DFT results

* Au<sub>2</sub>S<sub>3</sub> (gold(III) sulfide) (Fdd2): HSE06@PBE (remark: doubtful: the step to a band edge, which was taken from another method's bands, may not hold here) computed E<sub>g</sub> 0.8 eV
* BN (Fmm2), sheet, 2 layers: rev-vdW-DF2 computed E<sub>g</sub> 4.1 eV [observed: BN (hexagonal, P63/mmc): band gap 5.9 eV (monolayer, 298 K, approximate value)]
* Fe<sub>2</sub>CoPt (Cmcm), (001) facet, 8.1 Å thick: PBEsol computed E<sub>g</sub> 0.0 eV
* silicon-I, (001) facet, 6.8-Å-thick slab passivated with hydrogen: AM05 computed E<sub>g</sub> 1.6 eV [observed: bulk Si (Fd-3m): band gap 1.17 eV (0 K)]